Compound	Space group	Case	Theory	Result
wurtzite AlN	P63mc, #186	complex of hafnium at the aluminum position and hafnium at the aluminum position	PBE0	binding energy (positive if they attract) (Hf_Al(+1) + Hf_Al(+1) → Hf_Al–Hf_Al(+2)) -0.56 eV; binding energy (positive if they attract) (Hf_Al(0) + Hf_Al(+1) → Hf_Al–Hf_Al(+1)) 0.78 eV; binding energy (positive if they attract) (Hf_Al(0) + Hf_Al(0) → Hf_Al–Hf_Al(0)) 1.31 eV; binding energy (positive if they attract) (Hf_Al(-1) + Hf_Al(0) → Hf_Al–Hf_Al(-1)) 1.73 eV; binding energy (positive if they attract) (Hf_Al(-1) + Hf_Al(-1) → Hf_Al–Hf_Al(-2)) 1.64 eV
SrCa2O3	P-3m1, #164	calcium-on-strontium antisite defect, in the growth regime where the defect forms most readily	r2SCAN with HSE06 band edges	formation energy with Fermi level in mid gap -0.03 eV